Computed values

formula & symmetry & case & theory & remark & result \\
\hline
amorphous indium gallium zinc oxide with an atomic ratio of In:Ga:Zn = 1:1:2 & - & O atom (bonded to 3 In and 1 Zn; 1.96 Å from the defect) at an O vacancy (charge +2; the missing O was bonded to 3 In and 1 Zn; nearest metals In at 2.1 Å, In at 2.2 Å, Zn at 2.4 Å, In at 2.8 Å and Zn at 3.5 Å) & r2SCAN & not checked against measurements; a learned potential made the glass; includes a lasting rearrangement of the glass; without the cell's charged background, about 0.2 eV higher per unit of positive charge; with the core hole its sign may differ & initial-state O 1s binding-energy shift (relative to its element's mean in the defect-free film) 0.23 eV; initial-state O 1s binding-energy shift (relative to the same atom without the defect) 0.43 eV \\
AlClF$_{2}$(a) → AlF$_{2}$(a) + Cl(a) on IrAl(110)-Al/Ir & - & - & harmonic transition-state theory on optB88-vdW//rev-vdW-DF2 & the same calculation in rev-vdW-DF2 missed its lab check on barriers; an earlier saddle may be higher & log10 of the forward rate constant in s⁻¹ (200 °C) 7.6; log10 of the forward rate constant in s⁻¹ (300 °C) 8.6; log10 of the forward rate constant in s⁻¹ (400 °C) 9.2; log10 of the backward rate constant in s⁻¹ (300 °C, per site at unit coverages) 9.6; log10 of the reaction probability per collision from the gas (300 °C) 0.0 \\
amorphous SiO$_{2}$ with 4.1 OH per 100 Å² of surface & - & reaction O-H* + Ru(dmbd)(CO)3 → O-Ru(CO)3(dmbd·H)* (Ru(dmbd)(CO)3 = tricarbonyl(2,3-dimethylbutadiene)ruthenium) at a full inhibitor layer of butylphosphonic acid (bound by BuPO3H2 + OH* → PC4H10O3* + H2O; 3.4 per nm²), less one molecule per cell,, lateral cell area 1.45 nm², under 10 Pa of gas & transition-state theory on r²SCAN+rVV10 & not checked against measurements; an unconfirmed saddle; one patch of a glass that a learned potential made; the product can fall back, so it assumes a further step that takes 1 s; the slab has a lower form; with estimated vibrations & log10 of the net rate per site in s⁻¹, ignoring competing reactions (150 °C) -16.8; log10 of the net rate per site in s⁻¹, ignoring competing reactions (250 °C) -16.2; log10 of the net rate per site in s⁻¹, ignoring competing reactions (350 °C) -15.8 \\
aqueous cleavage of the Si-O bond of Si(OPO(OH)2)(OSiH3)2-OSiH3 (a cluster model of SiO2) by water & - & 3 additional explicit water molecules, pure water, associative mechanism & ωB97M-V/SMD//B3LYP-D4 & this method missed its lab check & Gibbs energy of the fourth transition state relative to the separated reactants (Si-O breaks, 25 °C) 42.7 kJ/mol; Gibbs energy of the product complex relative to the separated reactants (25 °C) -3.8 kJ/mol \\
GaN (P63mc) with Ge on 2.78% of the Ga sites (1.2×10²¹ cm⁻³) & - & periodic array of neutral dopants, at the undoped r2SCAN lattice, no spin-orbit coupling & TASK on r²SCAN geometries & not checked against measurements & dopant scattering potential for electrons (rms matrix element times cell volume, between states 0.61 Å⁻¹ apart and 1.21 eV from the band edge) 80 eV Å³ \\
(010)-oriented 180° domain boundary in polar orthorhombic Hf$_{0.5}$Zr$_{0.5}$O$_{2}$, space group Pca2_1 & - & with the tetragonal pattern reversed and the polar layers in register, which is locally Pbca, cations ordered in planes that alternate along c, at +2% biaxial strain across the polar axis & HSE06 on r²SCAN+rVV10 geometries & not checked against measurements & calculated band gap (of a single domain, on the supercell's k-mesh) 5.59 eV; calculated band gap (with the walls, on the supercell's k-mesh) 5.51 eV; valence band edge relative to a single domain's -0.01 eV; conduction band edge relative to a single domain's -0.09 eV \\
Ge–H cleavage reaction of GeH$_{3}$-H with HF$_{2}$⁻ in water & - & direct mechanism with no adduct intermediate, 3 additional explicit waters, etchant concentration 1 mol/L & ωB97M-V/C-PCM//B3LYP-D4 & this method missed its lab check & Gibbs energy of the reactant complex relative to the separated reactants (25 °C) 34.0 kJ/mol; Gibbs energy of the transition state relative to the separated reactants (Ge-F forms, Ge-H breaks and H transfer, 25 °C) 132.6 kJ/mol; Gibbs energy of the product complex relative to the separated reactants (25 °C) 11.5 kJ/mol \\
F in place of one Si atom in the top plane of the Si-terminated NiSi2(111) surface & - & F relaxes off the site & rev-vdW-DF2 & - & height of F above the clean surface's top atoms 0.11 Å; displacement of F from the lattice site 1.05 Å; distance from F to the nearest Si 1.82 Å; distance from F to the nearest Ni 2.24 Å; Bader charge of F -0.82 e; largest displacement of a host atom 0.16 Å \\
dissociation step [Mo(OH)$_{3}$(H$_{2}$O)$_{3}$]⁺ = [Mo(OH)$_{4}$(H$_{2}$O)$_{2}$] + H⁺ (aqueous) & - & - & r²SCAN-D4/SMD//B3LYP-D4 with no outer waters and a literature proton hydration energy & the same calculation in ωB97M-V/SMD missed its lab check; the method's mean absolute error on like measurements is 4.0 log units & pKa at 25 °C 3.0 \\
corundum-type gallium oxide & - & gallium-site boron (BGa), each chemical potential set to the energy per atom of the pure element & r²SCAN with HSE06 band edges & not checked against measurements & formation energy with Fermi level in mid gap 0.39 eV; most stable charge with Fermi level in mid gap 0.00 e \\
bare Si(111), with adatoms and rest atoms (2×2) & - & recoil ejection of Si from the surface, kick along the outward normal to the Si atom, which has 3 Si-Si bonds to the surface and lies 0.70 Å below the highest atom, 1.54 nm² cell at 0 K & r2SCAN & this method missed its lab check on differences between elements' cohesive energies & frozen-atom removal energy (to take neutral Si far away with every atom frozen) 6.54 eV \\
scandium trialuminide & Pm$\bar{3}$m & oxygen interstitial (O$_\text{i}$), ground-state configuration, O adjacent to 3 Al and 1 Sc & r2SCAN & rough, from a coarse k-mesh & relaxation volume 11.5 Å³ \\
beta-Si3N4 & P63/m & Si on N's site next to a vacancy of N, in its lowest form at each charge & DD-r²SCAN & not checked against measurements & lowest principal value of the elastic dipole (positive if it expands the crystal) (charge -2, Fermi level at the valence band top) -2.7 eV; middle principal value of the elastic dipole (positive if it expands the crystal) (charge -2, Fermi level at the valence band top) 20.8 eV; highest principal value of the elastic dipole (positive if it expands the crystal) (charge -2, Fermi level at the valence band top) 36.8 eV \\
the reaction Al(N(CH3)2)3* + RuCl2(CO)3* → Al(N(CH3)2)3Cl* + RuCl(CO)3* on Al-terminated RuAl(100) & - & - & r²SCAN+rVV10//rev-vdW-DF2 & the same calculation in rev-vdW-DF2 missed its lab check; close to its periodic image, so may depend on the cell's size; further bonds break past the saddle & activation barrier from the separately adsorbed reactants 1.18 eV \\
the gas-phase dissociative ionization e⁻ + BFCl2 → BFCl + Cl⁺ + 2 e⁻ & - & - & CCSD(T)//ωB97X-D3(BJ) & not checked against measurements & thermochemical threshold energy at 0 K 18.03 eV \\
bare TiN(100) slab & - & reaction [C2H5O]* + Ru(tmm)(CO)3 → [C2H5O]Ru(tmm)(CO)2* + CO (Ru(tmm)(CO)3 = tricarbonyl(trimethylenemethane)ruthenium) at a full inhibitor layer of ethanol (bound by EtOH → C2H5O* + ½ H2; 6.7 per nm²), surface cell area 1.78 nm² & rev-vdW-DF2//r²SCAN+rVV10 & not checked against measurements; from a constrained structure, not a true saddle; its electronic state is in doubt & activation barrier (from the adsorbed state) 5.63 eV \\